{"formula": "ruthenium monosilicide", "sg": "Pm-3m, #221", "case": "scandium impurity atoms dissolved, rich limits from the elemental reference phases or the onset of spontaneous vacancy formation, neglecting secondary compound phases", "xc": "RPBE on r2SCAN geometries", "remark": "the same calculation in r2SCAN missed its lab check", "Q (V_Si mechanism, equilibrium, Ru-rich, from the most stable site) [eV]": 3.06, "equilibrium activation energy Q for diffusion via Si vacancies in the Si-rich limit, measured from its lowest-energy site [eV]": 3.53}
{"formula": "IrSi", "sg": "Pnma", "case": "dissolved Cu, rich limits set by the pure elements or spontaneous vacancies, ignoring other compounds", "xc": "RPBE on r2SCAN geometries", "remark": "the same calculation in r2SCAN missed its lab check", "Q (V_Si mechanism, equilibrium, Ir-rich, from the most stable site) [eV]": 2.76, "equilibrium activation energy Q for diffusion via Si vacancies in the Si-rich limit, measured from its lowest-energy site [eV]": 6.74}
{"formula": "tantalum disilicide", "sg": "P6_222, #180", "case": "indium impurity atoms dissolved, rich limits from the elemental reference phases or the onset of spontaneous vacancy formation, neglecting secondary compound phases", "xc": "optB86b-vdW on r2SCAN geometries", "remark": "the same calculation in r2SCAN missed its lab check", "Q (V_Si mechanism, equilibrium, Ta-rich, from the most stable site) [eV]": 1.95, "equilibrium activation energy Q for diffusion via Si vacancies in the Si-rich limit, measured from its lowest-energy site [eV]": 2.63}
{"formula": "cobalt disilicide", "sg": "Fm-3m, #225", "case": "palladium impurity atoms dissolved, rich limits from the elemental reference phases or the onset of spontaneous vacancy formation, neglecting secondary compound phases", "xc": "r2SCAN", "remark": "this method missed its lab check; this route is in doubt", "Q (V_Si mechanism, equilibrium, Co-rich, from the most stable site) [eV]": 3.47, "equilibrium activation energy Q for diffusion via Si vacancies in the Si-rich limit, measured from its lowest-energy site [eV]": 5.34}
{"formula": "nickel disilicide", "sg": "Fm-3m, #225", "case": "platinum impurity atoms dissolved, rich limits from the elemental reference phases or the onset of spontaneous vacancy formation, neglecting secondary compound phases", "xc": "r2SCAN", "remark": "this method missed its lab check; may not be converged with the cell's size; this route is in doubt", "Q (V_Si mechanism, equilibrium, Ni-rich, from the most stable site) [eV]": 2.16, "equilibrium activation energy Q for diffusion via Si vacancies in the Si-rich limit, measured from its lowest-energy site [eV]": 2.32}
{"formula": "titanium disilicide", "sg": "Cmcm, #63", "case": "indium impurity atoms dissolved, rich limits from the elemental reference phases or the onset of spontaneous vacancy formation, neglecting secondary compound phases", "xc": "PBEsol on r2SCAN geometries", "remark": "the same calculation in r2SCAN missed its lab check", "Q (V_Si mechanism, equilibrium, Ti-rich, from the most stable site) [eV]": 0.65, "equilibrium activation energy Q for diffusion via Si vacancies in the Si-rich limit, measured from its lowest-energy site [eV]": 1.66}
{"formula": "zirconium disilicide", "sg": "Cmcm, #63", "case": "cadmium impurity atoms dissolved, rich limits from the elemental reference phases or the onset of spontaneous vacancy formation, neglecting secondary compound phases", "xc": "RPBE on r2SCAN geometries", "remark": "the same calculation in r2SCAN missed its lab check", "Q (V_Si mechanism, equilibrium, Zr-rich, from the most stable site) [eV]": 1.20, "equilibrium activation energy Q for diffusion via Si vacancies in the Si-rich limit, measured from its lowest-energy site [eV]": 2.03}